{"formula": "Cu3 Sr5", "sg": "Fmmm", "case": "Pd_Cu (8-fold site), 1 out of 12", "xc": "HSE12s", "density of states within about 0.4 eV of the Fermi energy [states/eV per atom]": 0.612}
{"formula": "Al6 Ga1 N8 Y1", "sg": "P-42m", "case": "Ba_Y, 1 out of 4", "xc": "HSE06", "calculated widest band gap in the vicinity of the Fermi level [eV]": 2.555, "calculated electronic gap between occupied and empty levels [eV]": 0.476, "total spin magnetic moment of the cell [Bohr magnetons]": 1, "maximum local spin moment [Bohr magnetons]": 0.170}
{"formula": "Ca1 Ge2 Mn1 O7", "sg": "C2", "case": "substitutional vanadium on the Ge site, 1 out of 6", "xc": "HSE06", "calculated widest band gap in the vicinity of the Fermi level [eV]": 2.548, "calculated electronic gap between occupied and empty levels [eV]": 2.548, "total spin magnetic moment of the cell [Bohr magnetons]": 10, "maximum local spin moment [Bohr magnetons]": 3.451}
{"formula": "Co4Pt4Ni", "sg": "I4/mmm", "xc": "PBEsol", "c13 [GPa]": 204.9, "c33 [GPa]": 329.7, "c44 [GPa]": 143.0, "maximum local spin moment [Bohr magnetons]": 1.839, "VRH Poisson's ratio": 0.317, "longitudinal wave velocity of the polycrystalline aggregate [km s⁻¹]": 5.008}
{"formula": "nickel", "case": "(111) face, 18.0 Å slab", "xc": "r2SCAN", "work function φ [eV]": 4.89, "experiment": "work function 5.2 eV ((111) face)"}
{"formula": "Y6CuBi2", "sg": "P31m", "case": "In substituting for Bi, 1 in 6", "xc": "HSE06", "density of states within about 0.4 eV of the Fermi energy [states/eV per atom]": 0.593, "near-EF spin polarization [%]": 12.73, "total spin magnetic moment of the cell [Bohr magnetons]": 14.91, "maximum local spin moment [Bohr magnetons]": 0.518}
{"formula": "YSc3GaN5", "sg": "Imm2", "xc": "r2SCAN", "mh* (harmonic average over directions) [m0]": 0.428}
{"formula": "Ba7 Bi2 La1 Se4", "sg": "P1", "case": "intermediate pair", "xc": "WC", "density of states within about 0.4 eV of the Fermi energy [states/eV per atom]": 0.741}
{"formula": "Ca1 Ga2 N4 Si1", "sg": "I-42m", "case": "(100) face, 9.8 Å slab", "xc": "LDA", "E_vac − E_VBM [eV]": 5.56}
{"formula": "TaMoN", "sg": "P4/nmm", "case": "Zr substituting for Ta, 1 in 8", "xc": "PBEsol", "density of states within about 0.4 eV of the Fermi energy [states/eV per atom]": 0.281}
{"formula": "Ta3W", "sg": "R-3m", "xc": "HSE06", "remark": "doubtful: it includes the strain energy of another functional's geometry", "formation energy per atom [eV per atom]": -0.02}
{"formula": "Po1 Se3", "sg": "Im-3m", "xc": "r2SCAN", "formation energy per atom [eV per atom]": 0.18}
{"formula": "Ge2 Pt3 Si2", "sg": "C2/m", "case": "(001) face, 14.9 Å slab", "xc": "HLE17", "work function φ [eV]": 5.40}
{"formula": "Fr2TaCl6", "sg": "Fm-3m", "case": "(111) surface, 6.0 Å film", "xc": "r2SCAN", "density of states within about 0.2 eV of the Fermi energy [states/eV per atom]": 1.418}
{"formula": "As2 S2 Ti7", "sg": "Imm2", "case": "Se_S, 1 out of 6", "xc": "HSE06", "density of states within about 0.4 eV of the Fermi energy [states/eV per atom]": 0.444}
{"formula": "Al2 Mg1 Pd1 Pt2 Zr3", "sg": "Amm2", "case": "(010) face, 6.2 Å slab", "xc": "LDA", "work function φ [eV]": 3.52}
{"formula": "Al4 C1 N3 Zr8", "sg": "P-3m1", "xc": "v2-sregTM", "density of states within about 0.4 eV of the Fermi energy [states/eV per atom]": 0.378}
{"formula": "Sb2 Sc2 Se3 Te3", "sg": "Cm", "case": "ultrathin sheet, 3 layers thick", "xc": "r²SCAN+D3(BJ)", "average nearest-neighbor distance ⟨dNN⟩ [Å]": 2.817, "vertical distance between the top and bottom atoms [Å]": 26.90, "average spacing between neighboring layers [Å]": 9.947}
{"formula": "Hg3 Se2 Te4 Zn3", "sg": "Pmm2", "case": "Ga_Hg (site 2 of 3), 1 out of 6", "xc": "PBEsol", "calculated electronic gap between occupied and empty levels [eV]": 0.000}
{"formula": "tetragonal strontium titanium trioxide", "sg": "I4/mcm", "case": "Cd_Ti, 1 out of 8", "xc": "r²SCAN+rVV10", "remark": "doubtful: the moment doesn't fit the electron count, so bands are partly filled on this k-mesh", "total spin magnetic moment of the cell [Bohr magnetons]": 1.111, "maximum local spin moment [Bohr magnetons]": 0.066}
{"formula": "Zr3FeN", "sg": "Cmcm", "xc": "r²SCAN+rVV10", "volume [Å^3/atom]": 15.9}
{"formula": "La2 Sn2 Sr1", "sg": "P4/mbm", "case": "(100) face, 4.5 Å slab", "xc": "MACE-MPA-0 (machine-learned potential)", "surface energy per unit area [J m⁻²]": 0.74}
{"formula": "Ga1 Mg9 Sn2", "sg": "P4/mmm", "case": "In_Sn, 1 out of 8", "xc": "OFR2", "density of states within about 0.4 eV of the Fermi energy [states/eV per atom]": 0.382}
{"formula": "WPt2Si3", "sg": "Pmc21", "xc": "PBEsol", "volume [Å^3/atom]": 14.6}
{"formula": "beta-tungsten diphosphide", "case": "Ag_W, doped with 8.33% silver", "xc": "OFR2", "remark": "doubtful: the average over energy may be far from the value at the Fermi level itself, and can even change the other way", "density of states within about 0.4 eV of the Fermi energy [states/eV per atom]": 0.235}
{"formula": "Cs1 F6 K1 Sn1", "sg": "P3m1", "xc": "LDA", "remark": "doubtful: the cell and its end members may not have kept one structure", "mixing energy relative to K2SnF6 and Cs2SnF6 in the P-3m1 structure [meV/atom]": 20.50}
{"formula": "Cu1 Hf1 Ir1 Sc1", "sg": "F-43m", "case": "(110) face, 11.4 Å slab", "xc": "r²SCAN+D3(BJ)", "density of states within about 0.2 eV of the Fermi energy [states/eV per atom]": 0.644}
{"formula": "C1 N4 Nb2 Zr3", "sg": "Cm", "xc": "optB88-vdW", "density of states within about 0.4 eV of the Fermi energy [states/eV per atom]": 0.354}
{"formula": "C2 Cs1 Ga1 O6", "sg": "P-1", "xc": "HSE06", "volume [Å^3/atom]": 13.8}
{"formula": "Mo1 Ta1 W4", "sg": "P21/m", "xc": "optB88-vdW", "density of states within about 0.4 eV of the Fermi energy [states/eV per atom]": 0.444}
{"formula": "Cr3 Os2 S8 W3", "sg": "P1", "xc": "MACE-MPA-0 (machine-learned potential)", "G_VRH [GPa]": 45.36, "Hill Young's modulus EH [GPa]": 119.6, "maximum zone-centre vibrational frequency of the computational cell [cm^-1]": 357.4, "VRH Poisson's ratio": 0.319, "longitudinal wave velocity of the polycrystalline aggregate [km s⁻¹]": 4.265, "polycrystalline transverse sound velocity [km s⁻¹]": 2.200}
{"formula": "Al3 Ca2 Pt4 Si1", "sg": "P-4m2", "case": "Sn_Al (5-fold site), 1 out of 12", "xc": "LDA", "density of states within about 0.4 eV of the Fermi energy [states/eV per atom]": 0.486}